As2LaZn, (100)-cut slab, thickness t ≈ 8 Å (ordered-cell indices), Cd substitution at the outermost Zn sites
functional: r²SCAN
work function φ: 4.05 eV

MgNi5P2(010) surface in Immm, No. 71, 12.7 Å slab
functional: r²SCAN
work function φ: 4.09 eV

MgTaIrZn in F-43m, (110) surface, 4.4 Å film
functional: PBEsol
remark: doubtful
work function φ: 4.08 eV

rock-salt AsPu(110) surface, 12.2 Å slab
functional: PBEsol
work function φ: 3.33 eV